Simulation summary

ωB97M-V//ωB97X-D3(BJ) gives the pre-reaction complex of the gas-phase oxidative addition Ru(PF3)4 + HCl → RuHCl(PF3)4 (singlet) (remark: not checked against measurements) an enthalpy at 298 K relative to the separated reactants of -50.9 kJ/mol.